Sn substituting for Al in InAlS3 [R-3] (1 in 6) was studied in PET-OMat-S (machine-learned potential), where its substitution energy equals 2.12 eV.